Computed values

Formula; Space group; Functional; Remark; Result
Ca2CuFeO4; P4/mmm, No. 123; SevenNet-l3i5 (machine-learned potential); -; stiffness matrix element C44 28.06 GPa
SnSi7; P-4m2; GFN1-xTB (tight binding); -; "stiffness matrix element C44 45.34 GPa; VRH Poisson's ratio 0.294; calculated Vickers hardness (empirical relation) 5.890 GPa; longitudinal wave velocity of the polycrystalline aggregate 6.859 km s⁻¹; transverse acoustic velocity v_T in polycrystalline form 3.705 km s⁻¹; θ_D from elastic constants 432.7 K"
Ba2SnPbO6; P4/mmm, No. 123; PBE+D3; doubtful; "stiffness matrix element C44 69.24 GPa; VRH Poisson's ratio 0.238; longitudinal wave velocity of the polycrystalline aggregate 5.500 km s⁻¹; transverse acoustic velocity v_T in polycrystalline form 3.226 km s⁻¹; θ_D from elastic constants 427.4 K"
Sr3Ti2NbO9; P4/mmm, No. 123; SevenNet-l3i5 (machine-learned potential); -; stiffness matrix element C44 73.71 GPa